Calculated properties

rev-vdW-DF2 predicts that Si-precovered Mo(321) (5.4 Si per nm²) with adsorbed MoO<sub>2</sub>Br<sub>2</sub> (1.11 nm² cell) (remark: it may split as it lands) has a shortest bond from adsorbate Mo to surface Mo of 2.55 Å, a shortest bond from adsorbate Mo to surface Si of 2.90 Å, a shortest bond from adsorbate Br to surface Mo of 2.67 Å, a shortest bond from adsorbate O to surface Si of 1.68 Å, a shortest bond from adsorbate O to surface Mo of 2.18 Å and a longest Mo-Br bond length within the adsorbate of 2.67 Å.